Simulation summary

hybrid DFT (HSE06) predicts that a substitutional mercury impurity at the titanium site in rutile titanium(IV) oxide (charge -1, spin 1/2, about Ci symmetry, nucleus: Hg with 6 O at 2.11 to 2.31 Å, part of the defect and with the most spin) (remark: this charge is never the stable one; the isotropic part lacks core polarization) has a ¹⁹⁹Hg hyperfine tensor eigenvalue of smallest absolute value of -1217 MHz, a ¹⁹⁹Hg hyperfine tensor eigenvalue of intermediate absolute value of -1476 MHz and a ¹⁹⁹Hg hyperfine tensor eigenvalue of largest absolute value of -1753 MHz.